Computed values

Q: What does r2SCAN+rVV10 give for a surface Al atom (bonded to 2 Al, and to 2 O and Cl of the adsorbate; 1.2 Å above the adsorbate-free surface's top heavy atom) beside reacted MoO2Cl2 (split into ClMo (on Al), 2 × O (on Al) and Cl (on Al)) on bare Al(111) slab (coverage = 0.91/nm2) (remark: other products may be lower)?
A: The internuclear distance of the aluminum-aluminum bond is 2.79 Å, the Al(surface)-O(adsorbate) bond distance is 1.84 Å and the Al(surface)-Cl(adsorbate) bond distance is 2.18 Å.